HSE06@PBE gives ordered InTe0.5Se0.5 (space group P3m1) a calculated energy band gap of 0.7 eV.
PBE gives Heusler MnNi2Sn (110) (thickness t = 6.3 Å) a calculated energy band gap of 0.0 eV.